{"compound": "Sc4GeO8", "space_group": "C2/m", "system": "(100) face, 10.1 Å thick film", "method": "PBEsol", "electron affinity (EA) [eV]": 4.50}
{"compound": "Hg3STe2", "space_group": "Imm2", "system": "(010) face, 20.1 Å thick film", "method": "r²SCAN+rVV10", "electron affinity (EA) [eV]": 4.98}
{"compound": "ZnGa4As4S", "space_group": "R3m", "system": "(11-20) face, 4.0 Å thick film", "method": "PBEsol", "electron affinity (EA) [eV]": 3.71}
{"compound": "Cs4TlCl5", "space_group": "I4", "system": "(110) face, 7.6 Å thick film", "method": "r2SCAN", "electron affinity (EA) [eV]": 0.69}
{"compound": "BiAs3S6", "space_group": "P21/m", "system": "ultrathin sheet, number of layers: 2", "method": "r²SCAN+D3(BJ)", "electron affinity (EA) [eV]": 4.40}
{"compound": "AcFBrI", "system": "S_F in a sheet, 1 out of 9", "method": "r2SCAN", "remark": "doubtful", "electron affinity (EA) [eV]": 5.77}
{"compound": "TeSe", "space_group": "P212121", "system": "(001) surface, 11.2 Å film", "method": "PBEsol", "electron affinity (EA) [eV]": 4.04}
{"compound": "In2AlN2As", "space_group": "Imm2", "system": "(100) surface, 9.2 Å film", "method": "rev-vdW-DF2", "electron affinity (EA) [eV]": 4.82}
{"compound": "CsTeSe3", "space_group": "P21/c", "system": "(001) face, 19.6 Å thick film", "method": "v2-sregTM", "electron affinity (EA) [eV]": 3.06}
{"compound": "TeSe2", "space_group": "R-3m", "system": "ultrathin sheet, number of layers: 3", "method": "r²SCAN+D3(BJ)", "electron affinity (EA) [eV]": 5.21}
{"compound": "Ca2NH", "space_group": "R-3m", "system": "(11-20) surface, 7.1 Å film", "method": "HISS", "electron affinity (EA) [eV]": 1.25}
{"compound": "InAsF6", "space_group": "R-3", "system": "(11-20) surface, 15.2 Å film", "method": "TM", "electron affinity (EA) [eV]": 3.93}